1. NiAl5 in I4/mcm: r2SCAN reflectivity (450 nm) 71 %, reflectivity (550 nm) 69 %, reflectivity (633 nm) 67 %, reflectivity (650 nm) 67 %
2. Ge1 Nb14 Ta1 in P4/mmm, no. 123: r2SCAN reflectivity (450 nm) 54 %, reflectivity (550 nm) 56 %, reflectivity (633 nm) 64 %, reflectivity (650 nm) 65 %
3. Y2ScZn in Imm2: r2SCAN reflectivity (450 nm) 53 %, reflectivity (550 nm) 50 %, reflectivity (633 nm) 49 %, reflectivity (650 nm) 50 %
4. Ag12Au3Ga in P4/mmm: r2SCAN reflectivity (450 nm) 81 %, reflectivity (550 nm) 89 %, reflectivity (633 nm) 89 %, reflectivity (650 nm) 89 %